First-principles data

## reaction Si2H6* → SiH3SiH2* + H* on Si-terminated IrSi(011) (axes b < a < c) precovered with 2.5 CH2CHCH2 per nm², A = 1.57 nm²
optB88-vdW//rev-vdW-DF2 results
remark: not checked against measurements; it may split as it lands
reaction energy for separately adsorbed reactants and products: -1.72 eV

## fluorinated β-Ga₂O₃(010) with 11.6×10¹⁴ F/cm², ligand transfer F* + AlCl(CH3)2 → CH3* + AlFCl(CH3), which hands CH3 to a top Ga atom (originally bonded to 3 F and 2 O; already with 2 CH3 in place of as many F; already 2.8 Å from its original site), cell area 1.37 nm²
r2SCAN+rVV10 results
remark: not checked against measurements; other bonds change too; the surface is metastable, as it has a lower form
ΔEr from isolated reactants to desorbed products: -0.34 eV

## the reaction CH3CO* → CH2CO* + H* on Pt(111)
rev-vdW-DF2 results
remark: not checked against measurements
reaction energy for separately adsorbed reactants and products: 0.00 eV

## decomposition of adsorbed Al(acac)(N(CH₃)₂)2 to adsorbed Al(N(CH₃)₂)2 and adsorbed acetylacetonate on the Al/Ru-terminated (110) surface of RuAl, acac: acetylacetonate
r2SCAN+rVV10//rev-vdW-DF2 results
remark: this method puts whole depositions too far uphill; the slab's lower magnetic state isn't used
reaction energy for separately adsorbed reactants and products: 0.64 eV

## reaction CH₃C(O)₂CHC(CH₂)O* + O* → CH₃C(O)₂CHC(CH)O* + OH* on the Rh(100) surface
optB88-vdW//rev-vdW-DF2 results
remark: not checked against measurements
reaction energy for separately adsorbed reactants and products: 0.30 eV

## amorphous SiOCN containing 11 atomic percent hydrogen (modeled as Si₄₀O₄₀N₁₈C₁₀H₁₄), reaction Si-N + H2S → Si-SH + H-N of one molecule with one Si-N bond, mean from a sample of 3 typical bonds
PBE0-D3(BJ) on r2SCAN+rVV10 geometries results
remark: the same calculation in r2SCAN+rVV10 missed its lab check on reaction energies; the glass is a bond-switching model; at some sites the attacked bond doesn't fully break
ΔrE relative to the infinitely separated molecule and glass, negative if exoergic: 1.34 eV

## formation of SiH₃SiH₂SiH₂* and H* from Si₃H₈* on the Co/Si-terminated CoSi(100) slab with CH₂CHCH₂ preadsorbed at a surface density of 3.4 nm⁻², A = 1.17 nm²
optB88-vdW//rev-vdW-DF2 results
remark: not checked against measurements; the layer rearranges into a higher form than its reference, and a lower one may exist; it may split as it lands
reaction energy for separately adsorbed reactants and products: 0.28 eV

## Si(110) slab with the remaining surface sites capped by H atoms, reaction PH2* + H* → PH* + H2(g) (elimination from an adsorbed fragment; the group's H leaves with the other site's H) at two bonded surface atoms (Ge-PH2 and Ge-H), simulation cell of area 1.25 nm²
HSE06-D3(BJ)//r2SCAN+rVV10 results
remark: not checked against measurements
reaction energy to separated products at the most favourable site found: 1.64 eV

## reaction HI* → H* + I* on Si-terminated TaSi₂(101̄2) precovered with 6.5 I per nm², A = 1.53 nm²
r2SCAN+rVV10//rev-vdW-DF2 results
remark: not checked against measurements; the surface itself rearranges; an adsorbed state may be short-lived; the search may have missed a lower arrangement of the layer
reaction energy for separately adsorbed reactants and products: 0.17 eV

## alpha-cristobalite SiO₂ (101) surface, single silanol coverage 4.9 /nm², reaction O-La(iPrCp)2* + O3 → O-La(iPrCp)(iPrCpO3)* (oxidant's insertion; following O-H* + La(iPrCp)3 → O-La(iPrCp)2* + iPrCpH; the grafted La is bonded to two O and two OH of the surface), surface supercell of 1.63 nm²
r2SCAN+rVV10 results
remark: not checked against measurements; other bonds change too; the reference surface relaxed to a lower form
reaction energy relative to the separated reactants: -2.54 eV

## reaction HfH(cyclo[CCHCHCHCH])Cl* → HfHCl* + cyclo[CCHCHCHCH]* on Hf/N-terminated HfN(100)
optB88-vdW//rev-vdW-DF2 results
remark: this method puts whole depositions too far uphill
reaction energy for separately adsorbed reactants and products: 1.45 eV

## surface reaction MoOCl₄* + SiCl₃* → MoOCl₃* + SiCl₄* on an Mo/Si-terminated (110) slab of tetragonal MoSi₂
optB88-vdW//rev-vdW-DF2 results
remark: this method puts whole depositions too far uphill
reaction energy for separately adsorbed reactants and products: -0.31 eV